When RhSi (space group Pnma) (averaged over orientations, single crystal with fully diffuse surfaces) is calculated with r2SCAN+SOC + a Boltzmann size-effect model (remark: not checked against measurements; its bulk resistivity comes from a calculation that missed its lab check), the electrical resistivity at T = 295 K for a square cross-section interconnect line with 5 nm width is 247 micro-ohm cm, the electrical resistivity at T = 295 K for a square cross-section interconnect line with 10 nm width is 180 micro-ohm cm, the electrical resistivity at T = 295 K for a square cross-section interconnect line with 20 nm width is 147 micro-ohm cm and the electrical resistivity at T = 295 K for a square cross-section interconnect line with 50 nm width is 128 micro-ohm cm.
When cubic Cu2HfIn (space group Fm-3m, cubic) (averaged over orientations, single crystal with fully diffuse surfaces) is calculated with r2SCAN+SOC + a Boltzmann size-effect model (remark: not checked against measurements; its bulk resistivity comes from a calculation that missed its lab check), the electrical resistivity at T = 295 K for a square cross-section interconnect line with 5 nm width is 38.2 micro-ohm cm, the electrical resistivity at T = 295 K for a square cross-section interconnect line with 10 nm width is 25.3 micro-ohm cm, the electrical resistivity at T = 295 K for a square cross-section interconnect line with 20 nm width is 18.8 micro-ohm cm and the electrical resistivity at T = 295 K for a square cross-section interconnect line with 50 nm width is 15.2 micro-ohm cm.
We ran r2SCAN + a Boltzmann size-effect model on tetragonal YCu2Si2 (space group I4/mmm, tetragonal) ((101) top surface, current in that plane and perpendicular to [010], single crystal with fully diffuse surfaces) (remark: not checked against measurements; its bulk resistivity comes from a calculation that missed its lab check) and found that its electrical resistivity at T = 295 K for a square cross-section interconnect line with 5 nm width is 36.5 micro-ohm cm, its electrical resistivity at T = 295 K for a square cross-section interconnect line with 10 nm width is 23.2 micro-ohm cm and its electrical resistivity at T = 295 K for a square cross-section interconnect line with 20 nm width is 16.4 micro-ohm cm.
When CsCl-type MgRh (space group Pm-3m, cubic) ((110) top surface, current in that plane and perpendicular to [001], single crystal with fully diffuse surfaces) is calculated with r2SCAN + a Boltzmann size-effect model (remark: not checked against measurements; its bulk resistivity comes from a calculation that missed its lab check), the electrical resistivity at T = 295 K for a square cross-section interconnect line with 5 nm width is 21.4 micro-ohm cm, the electrical resistivity at T = 295 K for a square cross-section interconnect line with 10 nm width is 12.6 micro-ohm cm and the electrical resistivity at T = 295 K for a square cross-section interconnect line with 20 nm width is 8.23 micro-ohm cm.
When cubic Laves phase Al2Lu (space group Fd-3m, cubic) (averaged over orientations, single crystal with fully diffuse surfaces) is calculated with PBEsol + a Boltzmann size-effect model (remark: not checked against measurements; its bulk resistivity comes from a calculation that missed its lab check), the electrical resistivity at T = 295 K for a square cross-section interconnect line with 5 nm width is 53.4 micro-ohm cm, the electrical resistivity at T = 295 K for a square cross-section interconnect line with 10 nm width is 38.6 micro-ohm cm, the electrical resistivity at T = 295 K for a square cross-section interconnect line with 20 nm width is 31.1 micro-ohm cm and the electrical resistivity at T = 295 K for a square cross-section interconnect line with 50 nm width is 26.9 micro-ohm cm.
When cubic Li2IrIn (space group F-43m, cubic) ((110) top surface, current in that plane and perpendicular to [1-10], single crystal with fully diffuse surfaces) is calculated with r2SCAN + a Boltzmann size-effect model (remark: not checked against measurements; its bulk resistivity comes from a calculation that missed its lab check), the electrical resistivity at T = 295 K for a square cross-section interconnect line with 5 nm width is 34.8 micro-ohm cm, the electrical resistivity at T = 295 K for a square cross-section interconnect line with 10 nm width is 21.2 micro-ohm cm and the electrical resistivity at T = 295 K for a square cross-section interconnect line with 20 nm width is 14.2 micro-ohm cm.
We ran r2SCAN + a Boltzmann size-effect model on tetragonal ZrNi2Si2 (space group I4/mmm, tetragonal) ((101) top surface, current in that plane and perpendicular to [010], single crystal with fully diffuse surfaces) (remark: not checked against measurements; its bulk resistivity comes from a calculation that missed its lab check) and found that its electrical resistivity at T = 295 K for a square cross-section interconnect line with 5 nm width is 22.6 micro-ohm cm, its electrical resistivity at T = 295 K for a square cross-section interconnect line with 10 nm width is 16.0 micro-ohm cm and its electrical resistivity at T = 295 K for a square cross-section interconnect line with 20 nm width is 12.7 micro-ohm cm.
When theta-TaN (space group P-6m2) ((10-10) top surface, current in that plane and perpendicular to [0001], single crystal with fully diffuse surfaces) is calculated with r2SCAN + a Boltzmann size-effect model (remark: not checked against measurements; its bulk resistivity comes from a calculation that missed its lab check), the electrical resistivity at T = 295 K for a square cross-section interconnect line with 5 nm width is 377 micro-ohm cm, the electrical resistivity at T = 295 K for a square cross-section interconnect line with 10 nm width is 211 micro-ohm cm and the electrical resistivity at T = 295 K for a square cross-section interconnect line with 20 nm width is 124 micro-ohm cm.